Simulation summary

HfWCN in P3m1, No. 156
functional: PW91
electronic DOS in a window of about ±0.4 eV centered on the Fermi energy: 0.373 states/eV per atom

ordered TiS0.5Se1.5 in P3m1, No. 156, neutral Se vacancy (V_{Se}) (site 2 of 3), periodic cell with 24 atoms
functional: PBE+D3(BJ)
remark: doubtful
electronic DOS in a window of about ±0.4 eV centered on the Fermi energy: 0.458 states/eV per atom

Fe2CoPd in P4/mmm, No. 123
functional: DFT (PBE)
electronic DOS in a window of about ±0.4 eV centered on the Fermi energy: 0.812 states/eV per atom
DOS spin polarization near E_F: -60.24 %
largest single-site spin moment (m_max): 2.887 Bohr magnetons

TaWMo in I4mm, No. 107
functional: DFT (r2SCAN)
electronic DOS in a window of about ±0.4 eV centered on the Fermi energy: 0.415 states/eV per atom